Calculated properties

When the band of the antisymmetric C-H stretch of CH3 bonded to Si (4 modes per cell) at the reacting site after the step O-H* + SiMe3(NEt2) → O-SiMe2(NEt2)* + CH4 on a-SiO2 with 4.1 surface OH sites per nm² (supercell cross-section 1.5 nm²) is calculated with PBEsol (remark: such values missed their lab check in r2SCAN+rVV10; one small patch, and a learned potential made the glass; the product may have lower forms), the harmonic band position averaged over modes with intensities as weights is 3043 1/cm.